Within r2SCAN molecular dynamics, the recoil ejection of H from the surface of Si(110), with one H on each top Si atom, then modified (added HF: 0.8 per nm²) (kick along the outward normal to the H atom, which has 1 H-Si bond to the surface and lies 1.14 Å below the highest atom, 1.25 nm² cell at 0 K, one trajectory after a recoil of 4.007 eV) is found to have an outward z-displacement of H at time 1.98 fs of 0.54 Å, an outward z-displacement of H at time 4.24 fs of 1.06 Å, an outward z-displacement of H at time 7.33 fs of 1.57 Å, an outward z-displacement of H at time 12.41 fs of 2.06 Å, an outward z-displacement of H at time 20.51 fs of 2.57 Å and an outward z-displacement of H at time 31.01 fs of 3.05 Å.